Crystal	Space group	Case	Method	Remark	Result
V_Se–V_Se (adjacent, same plane) in free-standing 1T-PtSe₂ monolayer	-	-	DFT-HSE06	an unsure charge correction; such values missed their lab check	(2+/+) level relative to the valence band maximum -0.31 eV; (2+/+) level's depth below the conduction band minimum 2.29 eV; ε(+2/+1) vs. vacuum -6.44 eV
α-quartz silicon dioxide	P3₂21	O vacancy, charge +1, spin 1/2, about C1 symmetry, nucleus: O with 2 Si at 1.61 Å, 3.58 Å from the atom with the most spin	DD-PBE0 on HSE06 geometries	this charge is never the stable one	isotropic hyperfine interaction with the oxygen-17 nucleus -3.08 MHz; ¹⁷O dipolar hyperfine coupling T (A∥ = a_iso + 2T) -0.65 MHz; ¹⁷O quadrupolar coupling constant CQ -5.50 MHz; local spin population from Voronoi analysis 0.010 electrons
cubic nickel disilicide	Fm3̄m	interstitial Al atom	DFT-r2SCAN	the real crystal may never be dilute in its defects	relaxation volume V_rel calculated with a supercell of 192 lattice sites 18.4 Å³; distance from the point-defect atom to the closest silicon atom 2.49 Å; QTAIM charge of the Al defect atom 2.34 e
conversion of aqueous [Fe(NH₃)(H₂O)₅]²⁺ to [Fe(NH₃)(OH)(H₂O)₃]⁺ and H⁺ accompanied by loss of one H₂O	-	-	r²SCAN-D4/SMD//B3LYP-D4 with no outer waters and a literature proton hydration energy	the same calculation in ωB97M-V/SMD missed its lab check; the method's mean absolute error on like measurements is 4.0 log units	acid ionization constant (pK_a) at 25 °C 7.9
h-boron nitride	P6₃/mmc	substitutional H impurity at the N site	DFT-HSE06	the host's gap may be too narrow	(2+/0) level relative to the valence band maximum 1.42 eV; (2+/0) level's depth below the conduction band minimum 4.10 eV; (0/-) level relative to the valence band maximum 4.99 eV; (0/-) level's depth below the conduction band minimum 0.53 eV
interstitial O in amorphous InGaZnO4 (cooled at 3 K/ps)	-	at a site where it rests at charge 0 as a peroxide ion, with O bonded to Zn at 2.08 Å, Ga at 2.20 Å, Zn at 2.21 Å, and O bonded to Ga at 1.93 Å, In at 2.20 Å	HISS	a learned potential made the glass; not checked against measurements, and a related check on crystals missed; a single hole may be bound too weakly; one site in one model	effective Hubbard correlation energy U of the defect 0.05 eV
hydroxylated (0001) surface of α-Al₂O₃ with a bridging OH density of 15.3 nm⁻²	-	reaction O-H* + Hf(OtBu)4 → O-Hf(OtBu)3* + tBuOH (first ligand exchange), 1.37 nm² slab cell	r²SCAN+rVV10	crowded by its periodic images	Bader charge on the reacting Hf atom in the transition state 2.69 e
gas-phase reaction Ir(allyl)(C2H4)2 + NH3 → Ir(NH2)(C2H4)2 + propene	-	-	transition-state theory on ωB97M-V//PBE0-D3(BJ)	not checked against measurements; the barrier from the reactants' complex may be much higher	log10 of the pseudo-first-order rate constant in s⁻¹ at 100 Pa of co-reactant and 200 °C -11.7; log10 of the pseudo-first-order rate constant in s⁻¹ at 100 Pa of co-reactant and 300 °C -9.4; log10 of the pseudo-first-order rate constant in s⁻¹ at 100 Pa of co-reactant and 400 °C -7.8
monoclinic tungstic oxide	P2₁/c	substitutional C impurity at the O site, 4e Wyckoff site, 2 W neighbours, mean distance 1.97 Å	r²SCAN with HSE06 band edges	not converged with the cell's size; a lower state may be missing; an unsure finite-size correction; the host's gap is unsure; the carriers probably lie mostly on the host's atoms	(6+/5+) level relative to the valence band maximum 2.52 eV; (6+/5+) level's depth below the conduction band minimum 0.58 eV
one Hf atom on a free-standing 1H-TaS₂ monolayer with a top-bottom S vacancy pair at the closest possible separation	-	-	r²SCAN+rVV10 on rev-vdW-DF2 geometries	this method missed its lab check; noisy, as this method makes the sheet falsely magnetic	binding energy at the global-minimum site with respect to the free atom, positive if bound 7.17 eV; energy at the top of the pass-through barrier, relative to the atom far from the sheet -4.96 eV; most favourable site energy, adatom on the perfect sheet taken as zero -0.15 eV; energy at the through-sheet saddle point with respect to an adatom on the defect-free sheet 2.06 eV
P-decorated Σ5 (310)[001] symmetric tilt GB in face-centred cubic Ir	-	interstitial site, solute coverage 1.07 atoms/nm²	PBEsol+SOC + Landauer transport	the same calculation in r2SCAN missed its lab check on pure metals' clean boundaries; may not be converged	ΔγGB (specific resistance change from the clean GB) -0.039 fΩ m²; ASR (area-specific resistance) 0.787 fΩ m²; mean electron reflection probability 60.6 %; Landauer conductance divided by cross-sectional area 0.7699 ×10¹⁵ S/m²
a-InGaZnO (In:Ga:Zn = 1:1:2)	-	Zn atom (bonded to 4 O; to 5 O without the defect; 2.33 Å from the defect) at an O vacancy holding one H (charge -1; as H on metal; the missing O was bonded to 1 In, 1 Ga and 2 Zn; nearest metals Zn at 2.0 Å, Ga at 2.0 Å, In at 2.1 Å, Zn at 2.3 Å and Zn at 3.4 Å)	HSE06 on r²SCAN geometries	such values missed their lab check; a learned potential made the glass; it may ionize in a larger cell; metals trap two of the electrons, and in HSE06 such forms are almost never as stable as charge +1	⁶⁷Zn quadrupole coupling C_Q (eQV_zz/h) 23.7 MHz
short-circuited Mo(110)/Hf₀.₅Zr₀.₅O₂(001)/Mo(110) capacitor with a polar Pca2_1 film	-	8 cation planes thick, ordered alloy, bcc Mo strained to fit the film, abrupt single-domain model, polarization counted from cubic fluorite, with Ti in place of all the outermost cations at its top interface	r²SCAN+rVV10	not checked against measurements; such voltages were far off in lab checks, mostly with the wrong sign	(φn^top − φn^bottom)/e at zero displacement field -0.01 V
wurtzite aluminum nitride	-	substitutional Pb impurity at the Al site, q = +1	DFT-r2SCAN	-	lead–nitrogen distance for the 3 closest nitrogen neighbors 2.11 Å; force constant k of the Pb–N stretch (3 nearest N atoms) 12.3 eV/Å²; distance between Pb and its 4th closest N neighbour 2.14 Å; spring constant along the line from lead to the 4th closest nitrogen atom 10.7 eV/Å²
monolayer SnSe in the SnS structure	-	at +4% strain along the zigzag axis with the other axis held, uniform polarization reversal at fixed lattice, s is the path length over all atoms	r²SCAN+rVV10	not checked against measurements	off-centre displacement of the metal atoms along the armchair axis at s = 0.11 Å 0.34 Å; off-centre displacement of the metal atoms along the armchair axis at s = 0.24 Å 0.26 Å; off-centre displacement of the metal atoms along the armchair axis at s = 0.34 Å 0.18 Å; off-centre displacement of the metal atoms along the armchair axis at s = 0.47 Å 0.09 Å; off-centre displacement of the metal atoms along the armchair axis at s = 0.56 Å 0.00 Å
amorphous In-Ga-Zn oxide (In:Ga:Zn = 2:1:3)	-	O vacancy (charge +1; the missing O was bonded to 1 Ga and 3 Zn; nearest metals Ga at 1.8 Å, Zn at 1.9 Å, Zn at 2.4 Å, Zn at 2.4 Å and Zn at 3.3 Å)	HSE06 on r²SCAN geometries	not checked against measurements; a learned potential made the glass; it may ionize in a larger cell; this form is never the stable one in HSE06	root-mean-square width of the entire electron spin resonance spectrum arising from indium, gallium and hydrogen hyperfine interactions 39.1 mT; rms width of the whole ESR spectrum from In, Ga and H hyperfine coupling with the dominant nucleus omitted 12.2 mT; spin delocalization (participation ratio, fraction of the ~160-atom cell) 0.055
Pt	Fm-3m	free-standing 0.98 nm diameter [110] nanowire, 14 atoms per repeat	r²SCAN on rescaled PBEsol geometries	this method missed its lab check on elements' work functions	WF 5.54 eV
amorphous-phase Al₂SiO₅	-	reaction Si-O + NH3 → Si-NH2 + H-O of one molecule with one Si-O bond, attack at Si with 4 O nearest neighbors, breaking a typical 1.66 Å bond to O, which has 1 Si and 2 Al neighbors and bond angles of 106° and 116° with that bond	rev-vdW-DF2 on r²SCAN+rVV10 geometries	barely checked against measurements; a learned potential made the glass; other bonds change too; probably about 0.2 eV too low, to judge by coupled cluster on molecules; the search is unsure in glasses with a metal; the attacked bond doesn't fully break	barrier height ΔE‡ relative to the infinitely separated molecule and glass 2.11 eV
the gas-phase reaction CH3NCO → CH3N + CO	-	-	ωB97M(2)//PBE0-D3(BJ)	not checked against measurements	ΔH_298K of reaction 310.1 kJ/mol
fluorinated (1̄11) facet of m-HfO₂ carrying 18.3 F per square nanometre	-	reaction Hf* + 4 F* + CH3CN(g) → Hf vacancy + HfF4(CH3CN)(g) at a top Hf atom (originally bonded to already come out onto the surface, 6.3 Å from its site, and has 6 F), with surface reconstruction, 1.31 nm² surface cell	HSE06-D3(BJ)//r²SCAN+rVV10	not checked against measurements; the surface has many rebuilt forms, and lower ones may exist; the surface is metastable, as it has a lower form	overall reaction energy per atom removed 1.85 eV
Al(CH₃)F₂* dissociation to AlF₂* + CH₃* on RuAl(100)-Al	-	-	rev-vdW-DF2	this method missed its lab check	forward activation barrier from the adsorbed reactant 1.48 eV; energy of the activated complex relative to the reactant in the gas phase -0.94 eV
perovskite SrTiO₃ with 1 Ti substituting for Sr and 1 Sr vacancy per 8 formula units	-	most stable configuration found, fully relaxed, P1 symmetry, pseudocubic a ≤ b ≤ c, clamped single-domain values at 0 K	r²SCAN+rVV10 with PBEsol's Born charges and ε∞	this method missed its lab check; functionals give different space groups; seems to include a switch that may be irreversible; the cell is polar, so this may be a frozen ferroelectric's response; omits the quantum motion that keeps real SrTiO3 non-polar	effective k value along a over ±1 MV/cm 88.2; induced dipole moment per unit volume along a at 1 MV/cm (stiffer bias polarity) 5.13 μC/cm2; volumetric energy density on charging to 1 MV cm⁻¹ in the dielectrically stiffer sense along a 2.28 J/cm³; induced polarization along the a axis at 1 MV/cm for the softer field polarity 10.30 μC/cm2; ESD at 1 MV/cm along a (softer bias polarity) 2.71 J/cm³
gaseous Ir(C2H4)2	-	name: bis(ethylene)iridium	binary-encounter-Bethe (BEB) theory on Hartree-Fock orbitals with an ωB97M-V threshold	not checked against measurements; Hartree-Fock's electronic state may differ from DFT's	electron-impact ionization rate constant (Maxwellian EEDF, Te = 2 eV) 8.4e-16 m³/s; electron-impact ionization rate constant (Maxwellian EEDF, Te = 3 eV) 5.3e-15 m³/s; electron-impact ionization rate constant (Maxwellian EEDF, Te = 5 eV) 2.9e-14 m³/s; electron-impact ionization rate constant (Maxwellian EEDF, Te = 10 eV) 1.3e-13 m³/s
H-atom loss on electron ionization of gaseous SnH₃Br (products: SnH₂Br⁺ + H + 2 e⁻)	-	-	B2GP-PLYP-D3(BJ)//ωB97X-D3(BJ)	not checked against measurements	thermochemical threshold at 0 K 10.73 eV
gas-phase dissociative electron attachment e⁻ + AlH2(OiPr) → AlH(OiPr) + H⁻	-	-	PBE0-D3(BJ)//ωB97X-D3(BJ)	not checked against measurements	thermochemical threshold at 0 K 2.79 eV
4H-SiC(0001), with one H on each top Si atom, after adsorbing 6.1 H per nm²	-	lateral cell area of 0.98 nm²	rev-vdW-DF2//r²SCAN+rVV10	a rebuilt layer, which a real surface needn't reach; on the hexagonally stacked one of this polytype's two terraces; r2SCAN+rVV10 missed its lab check on level shifts	vacuum potential energy step change from the unmodified surface, relative to the deep-slab potential -0.25 eV
chlorine at the Σ13 (510)[001] symmetric tilt boundary of face-centered cubic Cu	-	one solute per 0.98 nm² of boundary area	RPBE	the same calculation in r2SCAN missed its lab check	segregation energy at the most stable site, relative to a substitutional site in bulk Cu (negative = favorable segregation) -1.19 eV
cubic tungsten	Im3̄m	Pb substituting for W at the unstable stacking fault for 1/2[111̄] slip on (112)	DFT-r2SCAN	not checked against measurements	segregation energy at the site closest to the fault plane (negative = bound) -1.510 eV
the reaction PF2* → PF* + F* on Ni-terminated δ-Ni2Si(100) (axes b < a < c)	-	-	harmonic transition-state theory on optB88-vdW//rev-vdW-DF2	the same calculation in rev-vdW-DF2 missed its lab check on barriers	log10 kf(200 °C) in s⁻¹ 2.9; log10 kf(300 °C) in s⁻¹ 4.6; log10 kf(400 °C) in s⁻¹ 5.8; log10 kb (s⁻¹ per site, unit coverages) at 300 °C 2.4
B2 ScAl	Pm-3m	averaged over orientations, single crystal with fully diffuse surfaces	PBEsol + a Boltzmann size-effect model	not checked against measurements; its bulk resistivity comes from a calculation that missed its lab check	resistivity of a 5 nm wide square wire at 295 K 54.1 μΩ cm; resistivity of a 10 nm wide square wire at 295 K 34.5 μΩ cm; resistivity of a 20 nm wide square wire at 295 K 24.5 μΩ cm; resistivity of a 50 nm wide square wire at 295 K 18.7 μΩ cm
beta-silicon nitride	P6₃/m	substitutional Ge impurity at the N site, on N bonded to 3 Si at 1.73 Å on average, magnetization 1 μB per cell at charge 0 and 0 μB per cell at charge -1, not the lowest-energy form at charge -1	HISS	one charge is never the lowest (negative U); this method missed its lab check	(0/-) level relative to the valence band maximum 4.80 eV; (0/-) level's depth below the conduction band minimum 1.82 eV
C₆H₆ adsorbed on the Rh(211) surface	-	-	detailed balance with unit sticking on rev-vdW-DF2	this method missed its lab check on binding energies	common logarithm of the desorption rate coefficient k_des in s⁻¹ at 200 °C -9.5; common logarithm of the desorption rate coefficient k_des in s⁻¹ at 300 °C -4.9; common logarithm of the desorption rate coefficient k_des in s⁻¹ at 400 °C -1.7